When Bi3SbS6 [P21/m] is calculated with r²SCAN+rVV10, the shear elastic modulus is 12 GPa and the Young's modulus E is 31 GPa.
When monoclinic MgFe$_2$Mo$_2$O$_8$Cl$_2$ [C2/m] is calculated with r²SCAN+U, the shear elastic modulus is 20 GPa and the Young's modulus E is 53 GPa.
When Sc3Te2Se2 [C2/m] is calculated with DFT (r2SCAN), the shear elastic modulus is 36 GPa and the Young's modulus E is 88 GPa.
When cubic Ti$_3$Sn [Pm$\bar{3}$n] is calculated with DFT (r2SCAN), the shear elastic modulus is 69 GPa and the Young's modulus E is 173 GPa.
We ran r²SCAN+rVV10 on C [Fd-3m] and found that its shear elastic modulus is 550 GPa and its Young's modulus E is 1175 GPa. Experimentally, it has a shear modulus of 535 GPa (diamond, isotropic average) and a Young's modulus of 1000 GPa (diamond, type IIa).
We ran DFT (r2SCAN) on hexagonal Ta$_2$Fe$_3$Ga [P6$_3$/mmc] and found that its shear elastic modulus is 106 GPa and its Young's modulus E is 268 GPa.
We ran DFT (r2SCAN) on scheelite-type gadolinium orthovanadate and found that its shear elastic modulus is 61 GPa and its Young's modulus E is 162 GPa.
When monoclinic sodium triniobate (NaNb$_3$O$_8$) [P2$_1$/c] is calculated with DFT (r2SCAN), the shear elastic modulus is 57 GPa and the Young's modulus E is 144 GPa.